Calculated properties

* Ga2Ni2V in #164: PBEsol energy of formation -0.2 eV/atom
* AlCsO2 in #10: r2SCAN0 theoretical band gap 7.0 eV
* (211) Ta5SiSb2 surface in #140: r2SCAN+rVV10 surface energy 1.9 J/m2
* Cu(CO)(N2)(BF4) in Cm, (010) surface: r2SCAN+U+rVV10 (remark: perhaps lowered by a distortion) surface energy 0.2 J/m2
* SnGeTeSe in P21/m: r2SCAN+rVV10 density 6.01 g/cm³, energy above competing phases 34 meV/atom, cohesive energy 3.40 eV/atom
* V3HfMg9O14 in #6: r2SCAN+U net moment 0.0 μB/atom
* Ge4Te3S in #166: r2SCAN+rVV10 density 5.43 g/cm³, cohesive energy 3.45 eV/atom
* SnMgP2 in #115, temperature: 300: r2SCAN+rVV10 lattice thermal conductivity along c at 300 K by the Boltzmann equation in r2SCAN 22.10 W/(m K), rise in the lattice thermal conductivity in r2SCAN with dispersion forces at 300 K with one isotope of each element 6.9 %
* In3SeS3 in #160: r2SCAN+rVV10 contrast of the reflectance between polarisations at 555 nm 4 points
* CaYAs2 in R-3m: r²SCAN net moment 0.0 μB/atom
* InBaLiS3 in #63: vdW-DF3-opt2 density 4.46 g/cm³, energy above competing phases 16 meV/atom
* Tl3La4 in #139: r²SCAN (remark: the magnetic order is undecided) net moment 0.3 μB/atom